clean Ru(0001), band of the rock of CH2 bonded to C and three Ru (one mode per cell) at the reacting site before the step ZnEt* → Zn* + Et* (earlier: ZnEt2 dissociates at its bond to Et), simulation cell of 1.0 nm² | DFT (PBEsol) (remark: such values missed their lab check in r2SCAN+rVV10) | harmonic wavenumber 585 1/cm
monoclinic Ga2O3, defect pair of C substituting for O and Sn substituting for Ga, charge 0, spin 1/2, on the Ga site with 6 O at a mean 2.00 Å and the O site with 3 Ga at a mean 1.87 Å, about Cs symmetry, nucleus: Ga with 6 O at 1.95 to 2.11 Å, 3.36 Å from the atom with the most spin | DD-PBE0 on HSE06 geometries (remark: this charge is never the stable one) | ⁶⁹Ga quadrupole coupling constant 13.3 MHz | Voronoi spin population of the atom 0.000 electrons
AlN(0001) slab with its topmost Al atoms present as 75% Al–OH and 25% Al–H2O, band of the Al-O stretch of OH bonded to Al (mixed with the motion of the slab's own bonds; the lower in wavenumber of 2 such; 8 modes per cell), simulation cell of 1.0 nm² | r2SCAN+rVV10 (remark: the slab has an unscreened polarization field) | average length of the stretching bonds 1.762 Å
low-cristobalite SiO2 (101) facet terminated by single silanols at 4.9/nm², Si atom (in C4H13N2O3Si; bonded to O and 2 N, and to O of the surface) of the adsorbed product of the step O-SiH(NMe2)2* + O3 → O-Si(NMe2)2(OOOH)* (earlier: SiH(NMe2)3 binds at O-H and loses NMe2 as HNMe2), 0.61 nm⁻² coverage | r2SCAN ΔSCF on r2SCAN+rVV10 geometries (remark: not checked against measurements; the product may have lower forms) | ΔEB(Si 2p3/2) vs. gas-phase SiH(NMe2)3 Si bonded to H and 3 N 1.61 eV | initial-state part of the Si 2p3/2 shift (relative to Si bonded to H and 3 N in gaseous SiH(NMe2)3) 2.04 eV | final-state (screening) part of the Si 2p3/2 shift (relative to Si bonded to H and 3 N in gaseous SiH(NMe2)3) -0.43 eV
BeTe (space group F-43m), pure shear stress on the (111) plane in the [11-2] direction | RPBE (remark: not checked against measurements; another distortion may set in much earlier) | shear strain (engineering) at peak stress 45.5 %
monolayer of MoS2, then modified (S replaced by 2 O: 2.9 per nm²), recoil ejection of O from the surface, single trajectory, topmost O bonded to 1 surface Mo atom and given 7.327 eV of kinetic energy along the outward normal, 1.40 nm² supercell, T = 0 K | r2SCAN molecular dynamics | outward normal displacement of O at t = 6.16 fs 0.53 Å | outward normal displacement of O at t = 14.32 fs 1.05 Å | outward normal displacement of O at t = 25.3 fs 1.56 Å | outward normal displacement of O at t = 39.79 fs 2.04 Å | outward normal displacement of O at t = 60.45 fs 2.55 Å
[Ca(C2H7O7P2)(H2O)5]⁺(aq), distorted pentagonal bipyramidal, singlet, ligand bound by 2 phosphoryl O, protonated at alcohol O and phosphoryl O ×3; ligand, in any protonation state: 1-hydroxyethane-1,1-diphosphonate | ωB97M-V/SMD//B3LYP-D4 with no outer waters | ε_HOMO -9.961 eV | LUMO level (possibly a diffuse orbital) 0.432 eV | ΔG_solv (implicit solvent) -356.8 kJ mol⁻¹ | dipole moment about the center of mass 16.42 D
amorphous InGaO_x (In/Ga = 1/5), Ga atom (neighbours O at 1.81, 1.82, 1.89 and 1.95 Å; nearest metal In at 3.16 Å; 2.56 Å from the defect) at interstitial H (charge +1; as a hydroxyl; nearest metals Ga at 2.4 Å, Ga at 2.5 Å, Ga at 2.6 Å, In at 2.8 Å and Ga at 2.8 Å) | r2SCAN ΔSCF (remark: not checked against measurements; a learned potential made the glass; without the cell's charged background, about 0.2 eV higher per unit of positive charge) | gallium 2p core-level binding energy minus its mean value in the film without defects 0.37 eV
clean Ir(111), band of the skeletal bend at CH bonded to two C and Pt (mixed with the skeletal bend at C bonded to three C; the higher in wavenumber of 2 such; one mode per cell) at the reacting site after the step Pt(MeCp)Me3 → Pt(MeCp)Me2* + Me*, simulation cell of 1.0 nm² | rev-vdW-DF2 (remark: not checked against measurements; other bonds also changed, which the equation doesn't show; the product may have lower forms) | infrared intensity per cell for polarization perpendicular to the surface 0.5 km/mol
hydroxylated monoclinic HfO2(001), with 7.6 bridging OH per nm², then modified (added HF: 5.7 per nm²), recoil ejection of HfF from the surface, 13.02 eV kick of the HfF group as a whole away from the surface along its normal, attached through 5 Hf-O and 1 Hf-F bonds, Hf 1.93 Å below the topmost atom, 1.06 nm² cell at 0 K, one trajectory, fragment = kicked atoms with any co-departing ligands, minus dropped ones | r2SCAN molecular dynamics (remark: may be off, as the trajectory didn't conserve energy well) | maximum decelerating force on the outgoing fragment 5.71 eV/Å | elevation gain of the outgoing fragment where the pull-back force peaks 0.56 Å
tetragonal SrTiO3 (space group I4/mcm), Au substituting for Ti, spin-polarized, total moment 1 μB at charge state 0 and 0 μB at charge state -1 | r2SCAN + one-dimensional multiphonon theory with HSE06 coupling (remark: one charge is never the lowest (negative U); depends on the cell's size; may include a distortion of the host itself; such values missed their lab check badly, and real capture can be far faster) | electron trapping cross-section at room temperature, direct multiphonon mechanism, trap charge 0 before capture 3.1e-15 cm²
Ge(111), with one H on each top Ge atom, etch step (*Ge)SiH2F + HCl(g) → *GeH + SiH2ClF(g) (HCl breaking the last Si-Ge back bond), 1.25 nm² cell | r2SCAN+rVV10 | Si-Cl distance at the transition state (a bond that the reaction forms) 2.60 Å | Ge-H distance at the transition state (a bond that the reaction forms) 1.86 Å | chlorine–hydrogen separation in the transition state for the bond that breaks 1.74 Å | silicon–germanium separation in the transition state for the bond that breaks 2.69 Å | lower bound on the wavenumber of the unstable (imaginary) mode at the TS 643 1/cm
an antiparallel bilayer of boron phosphide on MoS2 sliding from AbA Ba to AbA Cb stacking, sites lettered from the bottom, anions in capitals, strained to a common lattice | rev-vdW-DF2 (remark: not checked against measurements; this method probably binds layers somewhat too strongly) | interlayer binding energy (in AbA Cb stacking) 22.98 meV/Å² | sliding barrier (out of AbA Cb stacking) 28.87 meV per unit cell | sliding barrier per area (out of AbA Cb stacking) 3.281 meV/Å² | sliding barrier (out of AbA Ba stacking) 0.32 meV per unit cell
clean Mo(110), surface Mo atom (bonded to 10 Mo, and to Al of the adsorbate; level with the adsorbate-free surface's top heavy atom) beside intact adsorbed AlHMe2, 0.89 nm⁻² coverage | r2SCAN ΔSCF on r2SCAN+rVV10 geometries (remark: its lab check passed, but had no case like this; partly dissociated, with a bond stretched by over 18%; at best metastable, as a reacted form is lower) | Mo 3d5/2 binding energy (referenced to the Fermi level, calibrated to one measured line) 227.60 eV | Mo 3d5/2 core-level shift with respect to the substrate line -0.30 eV | initial-state contribution to the substrate-referenced molybdenum 3d5/2 binding-energy shift -0.21 eV | core-hole screening contribution to the Mo 3d5/2 BE shift relative to the substrate signal -0.09 eV
W (space group Im-3m), kink in a step parallel to the [-111] direction on the (211) facet, W atom with coordination number 11 (cutoff 3.28 Å) on the unreconstructed (15 5 8) vicinal surface, kink spacing 8.2 Å, terrace width 10.7 Å | DFT (PBEsol) | atomic shift from the bulk-truncated position perpendicular to the vicinal plane (positive toward the vacuum) -0.04 Å | mean signed deviation of bond lengths from their bulk values -1.0 % | centre of gravity of the occupied d states referenced to the Fermi energy -2.51 eV
the reaction RhCl(CO)2* → RhCl(CO)* + CO* on Si-terminated MnP-type RhSi(011) (axes b < a < c) precovered with 7.6 Cl per nm², 1.58 nm² cell | RPBE//rev-vdW-DF2 (remark: the layer rearranges into a higher form than its reference, and a lower one may exist; an adsorbed state may be short-lived; the reactant is unbound in this method, so this means little) | activation energy from the adsorbed reactant 0.38 eV
bare β-Si3N4(0001), C atom (bonded to H and 2 C, and to N of the surface) of intact adsorbed Ru(EtCp)2, coverage 0.67 per nm² | r2SCAN+rVV10 (remark: the surface is metastable, as it has a lower form; partly dissociated, with a bond stretched by over 18%) | C-H bond distance 1.10 Å | C-C bond distance 1.56 Å | length of the C-N bond to the substrate 1.47 Å | perpendicular height above the outermost heavy atom of the adsorbate-free substrate 1.1 Å
Al(CH3)2ClI adsorbed on Al-terminated D023-ZrAl3(110) | rev-vdW-DF2 | shortest Cl–Al bond length between adsorbate and surface 2.41 Å | shortest I–Al bond length between adsorbate and surface 2.79 Å | aluminum–carbon bond length in the adsorbate 1.95 Å | aluminum–chlorine bond length in the adsorbate 2.31 Å | aluminum–iodine bond length in the adsorbate 2.73 Å
AlH2(acac) on Co(0001), acac: acetylacetonate | rev-vdW-DF2 (remark: this method missed its lab check on binding energies; some starts fell apart, so it may be short-lived) | harmonic-oscillator adsorption free energy at 10 Pa, 200 °C -0.48 eV | harmonic-oscillator adsorption free energy at 10 Pa, 300 °C -0.17 eV | harmonic-oscillator adsorption free energy at 10 Pa, 400 °C 0.14 eV
gaseous AlH(SH), name: hydrido(sulfanyl)aluminium | G0W0@ωB97X-D3(BJ)//ωB97X-D3(BJ) (remark: not checked against measurements) | binding energy of the occupied level numbered 7 from the HOMO, degenerate sets counted once 14.6 eV | binding energy of the occupied level numbered 8 from the HOMO, degenerate sets counted once 14.9 eV | binding energy of the occupied level numbered 9 from the HOMO, degenerate sets counted once 22.3 eV
decomposition of SiH2I2* to SiH2I* + I* over silicon-terminated Mo3Si(110) with preadsorbed fluorine (14.8 atoms/nm²), A = 1.35 nm² | r2SCAN+rVV10//rev-vdW-DF2 (remark: the same calculation in rev-vdW-DF2 missed its lab check on clean surfaces' barriers; the surface itself rearranges; the layer rearranges into a lower form than its reference; an adsorbed state may be short-lived; it may split as it lands; the layer has a lower arrangement that the search missed; counts from the reactant's rearranged layer; the top may be too high, as its layer is in a higher form than the reactant's; may include a further rebuilding of the surface; only an estimate, as no saddle converged) | activation energy from the adsorbed reactant 2.22 eV
reaction cyclo[CH(SiCl2)CHCHCHCH]* → cyclo[CH(SiCl)CHCHCHCH]* + Cl* on Si-terminated Mo5Si3(110) | r2SCAN+rVV10//rev-vdW-DF2 (remark: not checked against measurements) | energy change of the surface reaction, each species adsorbed on its own -0.40 eV
GeS2 glass, reaction S-S + H2 → S-H + H-S of one molecule with one S-S bond, at one 2.05 Å bond picked for a low transition state and as typical, with the attacked S bonded to 1 S and 1 Ge, and the leaving S to 1 S and 1 Ge at an angle of 100° to the bond | rev-vdW-DF2 on r2SCAN+rVV10 geometries (remark: barely checked against measurements; a learned potential made the glass; other bonds change too; probably about 0.2 eV too low, to judge by coupled cluster on molecules; includes a lasting rearrangement of the glass) | ΔE‡ (relative to the separated gas molecule and glass) 1.96 eV
Ti(C6H6)2* → Ti(C6H6)* + C6H6* step on Si-terminated C54 TiSi2(111) at a N(CH3)2 pre-coverage of 3.9 nm⁻², A = 1.82 nm² | RPBE//rev-vdW-DF2 (remark: the barrier may be too high, as the path starts above the reactants' lowest state; the layer rearranges into a higher form than its reference, and a lower one may exist; the search may have missed a lower arrangement of the layer; DFT didn't follow the whole path) | ETS relative to the gas-phase reactant 3.93 eV
SiMe3(NMe2) adsorbed on GaN(10-10), with one F on each top Ga and one H on each top N, adsorbed without dissociation, 1.01/nm² | rev-vdW-DF2//r2SCAN+rVV10 (remark: not checked against measurements) | Ead (negative values indicate attraction to the surface) -0.57 eV
clean Ta(110), ordered monolayer of the thiol C11H24OS (R-SH → RS* + ½ H2, R = 11-hydroxyundecyl), 4.35 × 10¹⁴ molecules/cm², 1 per cell | rev-vdW-DF2 (remark: this kind of calculation missed its lab check; such tilts were far too large) | chain tilt angle from the surface normal 37 °
wurtzite-phase Al0.75Sc0.25N(0001) layer between two vanadium (110) contacts held at the same potential, 8 cation planes thick, ordered alloy with zigzag chains of the rarer cation, bcc V strained to fit the film, single domain, planes counted from the interface that the polarization points away from | r2SCAN+rVV10 (remark: not checked against measurements; the electrode is strained by up to 5.3%; an interface reacted) | plane-resolved DOS at E = EF in cation plane no. 7 0.015 per eV per cation | plane-resolved DOS at E = EF in cation plane no. 8 0.061 per eV per cation
ordered Mg0.25Zn0.75Se (space group P-43m), Zr substituting for Mg, atomically ordered alloy | HSE06 hybrid DFT (remark: less sure for a partly filled d or f shell; the host's gap may be too narrow) | double donor level (2+/+) above Ev 1.48 eV | double donor level (2+/+) below Ec 1.16 eV | donor level (+/0) above Ev 2.42 eV | donor level (+/0) below Ec 0.22 eV
amorphous InGaO_x (In/Ga = 3/1), In atom (bonded to 5 O; to 6 O without the defect; 2.50 Å from the defect) at an O vacancy (charge 0; the missing O was bonded to 2 In and 2 Ga; nearest metals Ga at 1.7 Å, In at 2.3 Å, Ga at 2.4 Å, In at 2.5 Å and Ga at 3.5 Å) | HSE06 on r2SCAN geometries (remark: such values missed their lab check, which had only other elements; a learned potential made the glass; the structure isn't a minimum in HSE06; it may ionize in a larger cell) | ¹¹⁵In quadrupolar coupling constant C_Q -263 MHz
a-SiO2 with one OH per six Si and one extra Ga atom, mean over the most stable site of each cell | r2SCAN meta-GGA (remark: not checked against measurements; the glass is a bond-switching model) | transition level (3+/+) above Ev 0.57 eV | donor level (+/0) above Ev 4.33 eV
Y-V co-doped m-Hf0.5Zr0.5O2 (P21/c), 9.38 cat% Y and 9.38 cat% V, fully relaxed, single Hf13Zr13Y3V3O64 SQS | r2SCAN meta-GGA | mean static dielectric constant at fixed strain 22.2 | lowest principal static dielectric constant at constant strain 17.3 | intermediate principal static dielectric constant (strain-clamped) 23.5 | maximum principal value of the clamped static dielectric tensor (constant strain) 25.8
Pd_Si defect 1.6 Å beneath the Ni/Si-terminated (010) surface of NiSi, b < a < c setting | rev-vdW-DF2 (remark: a host atom moved far off its site) | Pd z-coordinate relative to the top atoms of the clean slab (positive towards vacuum) -1.29 Å | off-center displacement of Pd 0.62 Å | nearest Pd–Si separation 2.34 Å | nearest Pd–Ni separation 2.48 Å | Bader charge on Pd -0.52 e | maximum displacement of the host atoms 1.39 Å